{"formula": "bare C54-TiSi2(001) vs. a-SiO2 (4.1 OH/nm²)", "case": "initial uptake of methoxo(methyl)bis(methylcyclopentadienyl)hafnium with no inhibitor, under 10 Pa of precursor", "xc": "transition-state theory on r2SCAN+rVV10 (no better than guessing on published processes)", "remark": "this method missed its lab check on sticking probabilities; first steps on ideal surfaces, not a film's selectivity; one patch of a glass that a learned potential made; the reference surface relaxed to a lower form; the slab has a lower form; this approach missed its lab check on selectivity; uptake on TiSi2(001) may be too high", "log10 of the uptake rate on TiSi2(001) over that on SiO2 at 150 °C": 0.1, "log10 of the uptake rate on TiSi2(001) over that on SiO2 at 250 °C": 0.8, "log10 of the uptake rate on TiSi2(001) over that on SiO2 at 350 °C": 1.8}